| Formula | Space group | Theory | Lattice constant a [Å] | Lattice constant c [Å] | Density [g/cm³] | Mean distance to the nearest neighbour [Å] | measured |
|---|---|---|---|---|---|---|---|
| Ge1 Ni1 Pd1 | P4/nmm, no. 129 | r²SCAN | 3.609 | 6.217 | 9.752 | 2.392 | a = 3.595, c = 6.272 Å (PbFCl type, X-ray diffraction), density = 9.74 g/cm³ (PbFCl type, X-ray density, X-ray diffraction) |